Simulation summary

Within PET-MAD-S 1.6 (machine-learned potential), Al2Ga2SnAs2Se in C2 is found to have a Hill shear modulus of 33.01 GPa, a modulus of elasticity (Hill average) of 82.82 GPa, a largest normal-mode wavenumber at the simulation cell's Brillouin-zone center of 348.4 cm⁻¹, a ΔE$_{mix}$ vs. I-42m Ga$_{4}$SnAs$_{2}$Se and I-42m Al$_{4}$SnAs$_{2}$Se of 0.354 meV per atom, a Poisson's ratio ν$_{H}$ in the Hill approximation of 0.254 and a longitudinal wave speed c$_{L}$ in a polycrystal of 4.706 km s⁻¹. Within MACE-MPA-0 (machine-learned potential), Sr2AgP in R-3m is found to have a Hill shear modulus of 13.11 GPa, a modulus of elasticity (Hill average) of 34.34 GPa, an elastic stiffness c11 of 59.03 GPa, an elastic stiffness c12 of 20.26 GPa, an elastic stiffness c13 of 21.13 GPa and an elastic stiffness c33 of 35.29 GPa.